DFT results

HSE06 hybrid DFT gives MnCo2Al4 (R-3m) (remark: doubtful: it includes the strain energy of another functional's geometry) a ΔE_f of -0.27 eV per atom. rSCAN gives tetragonal NbAu (P4/mmm) an average DOS within approximately ±0.2 eV of the Fermi level of 0.756 states/eV per atom and a mean Fermi speed of 5.696 10⁵ m/s. r2SCAN meta-GGA predicts that tetragonal La3Pd2O7 (I4/mmm) has an average DOS within approximately ±0.4 eV of the Fermi level of 0.174 states/eV per atom. SevenNet-l3i5 (machine-learned potential) predicts that monoclinic Ga3Al2N3As2 (Cm) has a ΔE_f of -0.38 eV per atom. r2SCAN meta-GGA gives tetragonal Nb5Fe4Au (P4/mmm) (remark: doubtful) a lowest zone-center optical phonon frequency (negative if imaginary) of 45.77 cm^-1. PBEsol+DMFT predicts that HfMn3Ga8 (P3m1) has a largest screened d-shell local moment in the paramagnetic phase of 3.642 μB and a largest instantaneous d-shell magnetic moment of 3.765 μB. optB88-vdW predicts that CuInSn6 (R-3) has an average DOS within approximately ±0.2 eV of the Fermi level of 0.496 states/eV per atom. SevenNet-0 (machine-learned potential) gives tetragonal Zr8C4O (P-4m2) (ε_biax = +1.5% in the (001) plane, all other strains zero) an E_strain of 9.323 meV/atom and a mean biaxial stress (tension positive) of 6.017 GPa. OFR2 gives HfNbMoS6 (R3) (remark: not the ground state) a magnetic moment of 0.22 Bohr magnetons per atom. vdW-DF-cx predicts that tetragonal TiMn2Pt (P4/mmm) (moments alternating up-down-up-down) has a magnetic moment of 0.00 Bohr magnetons per atom. HSE06 hybrid DFT predicts that Pb2Si11C (Imm2) has an average DOS within approximately ±0.4 eV of the Fermi level of 0.110 states/eV per atom. PET-OMAD-S (machine-learned potential) gives triclinic Zn2CdHg2Se2Te3 (P1) (P1-ordered, unlike-pair fraction 59%) a K_0 of 47 GPa.